Calculated properties

Calculations on Br substituting for F in KFeFCl2 (P4/mmm) (1 in 6) with r2SCAN yield a ΔE$_{sub}$ of 3.1 eV.
With r2SCAN, we obtain for Se substituting for I in RbSr2O6I (R-3) (1 in 4) a total spin magnetic moment of the cell of 1 μB and a maximum spin magnetic moment on a single atom of 0.158 μB.
With r2SCAN, we obtain for the (110) surface of GaAlSb2 (I-42d) (13.0 Å film) an E$_{vac}$ − E$_{CBM}$ of 4.0 eV.
With HSE06, we obtain for a neutral In-on-Ga antisite (site 1 of 3) in InGa5P6 (P2) (24-atom cell, from the pure elements) (remark: doubtful: it includes the strain energy of another functional's geometry) an E$_f$ of 0.6 eV.
Calculations on an Ag$_\text{Si}$ center in Fe$_5$B$_2$Si (I4/mcm) (on 1 of 4 sublattice sites) with HSE06 (remark: doubtful: it includes the strain energy of another functional's geometry) yield a ΔE$_{sub}$ of 3.0 eV.
Calculations on the (101) surface of V$_2$MoAu (P4/nmm) (9.0 Å thick layer) with r2SCAN+SOC yield a DOS near E$_F$ (about ±0.2 eV) of 0.984 states/eV per atom.
Calculations on an O$_\text{N}$ center (site 3 of 3) in Hf$_5$NbN$_6$ (P$\bar{6}$m2) (on 1 of 24 sublattice sites) with SOGGA yield a DOS near E$_F$ (about ±0.4 eV) of 0.279 states/eV per atom.
Calculations on TiTaC2 (P-3m1) with r2SCAN yield a V/N of 11 Å³/atom.
With r2SCAN, we obtain for a Pt$_\text{Mn}$ center in MnGa$_4$ (Im$\bar{3}$m) (on 1 of 8 sublattice sites) (remark: doubtful) a ΔE$_{sub}$ of 0.5 eV.
Calculations on Sr substituting for Ba in BaAg2BiAs (P4/nmm) (1 in 8) with r2SCAN yield a DOS near E$_F$ (about ±0.4 eV) of 0.247 states/eV per atom.
With HSE06, we obtain for a neutral Va$_\text{F}$ center in Cs$_2$HfF$_4$Cl$_2$ (C2/m) (36-atom simulation cell) (remark: doubtful: differences from other cells or methods may come from unequal k-meshes, smearings or other settings) a maximum spin magnetic moment on a single atom of 0.231 μB.
With HSE06, we obtain for the (100) surface of HfTaSi (P4/nmm) (9.5 Å thick layer) a theoretical electronic band gap of 0.0 eV.
Calculations on Ti$_4$C$_2$GeSn (P$\bar{6}$m2) with PBEsol yield a lowest zone-centre optic mode frequency (negative when imaginary) of 80.18 cm^-1.
Calculations on a neutral In vacancy (site 5 of 5) in In5GaP5As (Pmm2) (24-atom cell) with HSE06 yield a theoretical maximum gap around the Fermi energy of 0.696 eV and a theoretical highest occupied to lowest unoccupied eigenvalue gap of 0.000 eV.
With TM, we obtain for LaScZnIn (P4$_2$/mmc) a DOS near E$_F$ (about ±0.4 eV) of 0.880 states/eV per atom.
With HSE06, we obtain for the (11-20) surface of ZrNiGe (P63mc) (8.1 Å film) a DOS near E$_F$ (about ±0.2 eV) of 0.272 states/eV per atom.
With SOGGA, we obtain for CoNi$_2$Zn (I4/mmm) (remark: doubtful: it includes the strain energy of another functional's geometry) a formation energy per atom of -0.1 eV per atom.
With PBEsol, we obtain for a neutral Va$_\text{Zn}$ center (next to 1 Se and 3 Te) in Zn$_5$SSe$_2$Te$_2$ (Cm) (30-atom cell, chemical potentials of the pure elements) an E$_f$ of 2.3 eV.
With MACE-MPA-0 (machine-learned potential), we obtain for Fe$_2$Ni$_5$ (C2/m) a B$_0$ of 187 GPa.
With LDA, we obtain for a neutral S-on-Se antisite (next to 4 Zn) in Cd2Zn3S2Se3 (Imm2) (30-atom cell, from the pure elements) (remark: doubtful: it includes the strain energy of another functional's geometry) an E$_f$ of -0.3 eV.
Calculations on the (100) surface of TiRh$_2$Si (I4/mmm) (3.9 Å thick layer) with HSE06 (remark: doubtful: it includes the strain energy of another functional's geometry) yield a γ$_{surf}$ of 2.3 J m-2.
Calculations on the (001) surface of Pt$_3$Sn$_4$ (C2/m) (5.4 Å thick layer) with PBEsol yield a work function φ of 4.5 eV.
Calculations on ordered Hg$_{0.25}$Zn$_{0.75}$S (P$\bar{4}$3m) with r2SCAN yield a lattice constant a of 5.520 Å.
Calculations on the (010) surface of PbBrI (Pnma) (11.2 Å film) with rMS-RPBEl yield an E$_{vac}$ − E$_{CBM}$ of 3.7 eV.